Computed values

HSE06@PBE predicts that a sheet of GaTe has a computed smallest direct gap of 2.504 eV.
MACE-MPA-0 (machine-learned potential) gives Pb5S2SeTe2 in I4mm a lowest optical phonon at the zone centre (negative if imaginary) of -81.02 cm⁻¹.
PBEsol predicts that Co in Fm-3m (remark: doubtful) has a density of 9.409 g/cm³. In the lab, it shows a density of 8.8 g/cm³ (fcc, 298 K).
MACE-MPA-0+D3(BJ) (machine-learned potential) gives orthorhombic-I HfO2 in Pbca a formation energy of -3.79 eV per atom. When HfO2 (phase not stated) is measured, the formation enthalpy is -271.5 kcal/mol (298 K).
GFN1-xTB (tight binding) predicts that As$_{2}$B$_{3}$N$_{6}$Y in P3m1 (remark: doubtful: it relaxed to a cell whose proportions differ from the given one's by over 8%) has a computed band gap of 0.00 eV.
PET-OMAD-S (machine-learned potential) predicts that Al$_{2}$C$_{4}$Ti$_{3}$V$_{3}$ in P3m1 has a shear modulus (Hill average) of 123.2 GPa, a Young's modulus (Hill average) of 298.2 GPa, an elastic constant C11 of 327.7 GPa, an elastic constant C12 of 89.87 GPa, an elastic constant C13 of 101.0 GPa and an elastic constant C33 of 304.4 GPa.
PBE predicts that AlNi$_{6}$Ru in P4/mmm (+0.8% strain applied along the [110] axis) has a mean transverse strain of -0.301 %.
PBE0@PBE predicts that As$_{3}$CdCsO$_{6}$ in R3 has a computed band gap of 4.54 eV.
PBE+D3(BJ) gives AsIn$_{5}$NP$_{3}$ in Cc (ordered Cc structure with 47% unlike-atom pairs) a computed band gap of 0.00 eV.
PBE+D3(BJ) gives O$_{2}$SnZn in P2$_{1}$/m a lattice constant a of 4.807 Å, a lattice constant b of 3.434 Å, a lattice constant c of 7.396 Å, a density of 5.961 g/cm³, a mean distance to the nearest neighbour of 2.057 Å and a β of the conventional cell of 99.54 °.
PET-OMat-S (machine-learned potential) gives C$_{7}$Nb$_{3}$Ta$_{4}$ in R$\bar{3}$m (biaxially strained by +2% in the (0001) plane) a volume of 11.6 Å³ per atom.
MACE-MPA-0 (machine-learned potential) predicts that GaLu$_{2}$ScSe$_{6}$ in P$\bar{6}$m2 has a shear modulus (Hill average) of 19.02 GPa, a Young's modulus (Hill average) of 51.38 GPa, an elastic constant C11 of 79.99 GPa, an elastic constant C12 of 56.36 GPa, an elastic constant C13 of 40.87 GPa and an elastic constant C33 of 80.42 GPa.
LDA predicts that ordered ReS₀.₅Se₁.₅ in P3m1 (at the lattice parameters of W₂SSe₃) has a density of states within about 0.2 eV of the Fermi level of 0.821 states/eV per atom.
PBE gives CCd$_{3}$Ga in Pm$\bar{3}$m a density of states within about 0.2 eV of the Fermi level of 0.373 states/eV per atom, a shear modulus (Hill average) of 11.37 GPa, a Young's modulus (Hill average) of 32.00 GPa, an elastic constant C11 of 70.69 GPa, an elastic constant C12 of 50.81 GPa and an elastic constant C44 of 12.44 GPa.
LDA predicts that BeCd$_{4}$S$_{8}$Zn$_{3}$ in Pm has a mean electron effective mass of 0.17 electron masses.
rev-vdW-DF2 predicts that Hf3S4Se2 in P-3m1 (remark: doubtful: it includes the strain energy of another functional's geometry) has a formation energy of -1.67 eV per atom.